Calculated properties

monoclinic Ta2PdS6 (tantalum palladium sulfide) (space group No. 12) by the study of doping limits (r2SCAN+rVV10, against HSE06's band edges) => n-type doping limit below the conduction-band bottom -0.97 eV, p-type doping limit above the valence-band top -0.34 eV, lower doping limit -0.97 eV
hexagonal GeHf3Os3Sb2 (11-21) (space group No. 189) by r²SCAN => surface energy 1.37 J/m²
chalcopyrite copper aluminium ditelluride by r2SCANh => formation energy -0.49 eV per atom
tetragonal SmPd2Ge2 (samarium palladium germanide) (space group No. 139) by r²SCAN (remark: 4f moments left out) => magnetic moment 0.00 μB per atom
triclinic Hf3ZrO8 (hafnium zirconium oxide) (space group No. 2), element: Hf by r²SCAN => mean screening shift of Hf 4f7/2 1.92 eV
tetragonal Rh2ZrGa intermetallic (space group No. 139), (213) slab by r²SCAN => work function 4.20 eV
Bi6RuO12 (space group P-1) by r²SCAN => shear modulus 25 GPa, Young's modulus 69 GPa
orthorhombic Ca2CdAs2 (calcium cadmium arsenide) (space group No. 36), (010) slab by r²SCAN => surface energy 0.82 J/m²
monoclinic La2Pt4B (lanthanum platinum boride) (space group No. 11), (10-1) slab by r²SCAN => work function 2.21 eV
TiAl3-type Pd3In (space group I4/mmm) by r2SCAN with the RPA's correction => mean energy of a set of vacancies with the RPA's correction 1.42 eV
L12 HfPt3 by r²SCAN => bulk modulus 252 GPa
tetragonal Ta5Ge3 (tantalum germanide) (space group No. 140) by r²SCAN => bulk modulus 215 GPa